Formula, Space group, Case, Method, Mean atomic volume [Å3/atom]
Ge3Sn3Si2, Cm, at 4.5 GPa, vdW-DF2, 29.1